DFT results

gallium nitride, pair made of a Be interstitial defect and a Fe dopant on a Ga site, charge +2, spin 5/2, about Cs symmetry, nucleus: Ga with 4 N at 1.94 to 1.96 Å, 3.19 Å from the atom with the most spin, mean of 2 alike / HSE06 / ⁶⁹Ga quadrupole coupling constant 5.61 MHz / EFG asymmetry (V_xx − V_yy)/V_zz 0.71 / ∫(ρ↑ − ρ↓) dV over the atom's Voronoi cell 0.009 electrons / PAW-sphere s spin population of the atom 0.002 electrons / integrated p spin density inside the atomic PAW sphere 0.005 electrons / integrated d spin density inside the atomic PAW sphere 0.004 electrons
monoclinic gallium oxide, pair made of the Ga self-interstitial and a N dopant on an O site, charge +1, spin 1/2, on the O site with 3 Ga at a mean 1.87 Å, about Cs symmetry, nucleus: Ga with 4 O at 1.85 to 2.14 Å and 1 Ga at 2.52 Å, part of the defect, 2.52 Å from the atom with the most spin / HSE06 (remark: this charge is never the stable one) / ⁶⁹Ga quadrupole coupling constant -28.5 MHz / EFG asymmetry (V_xx − V_yy)/V_zz 0.77 / ∫(ρ↑ − ρ↓) dV over the atom's Voronoi cell 0.210 electrons / PAW-sphere s spin population of the atom 0.060 electrons / integrated p spin density inside the atomic PAW sphere 0.066 electrons / integrated d spin density inside the atomic PAW sphere 0.030 electrons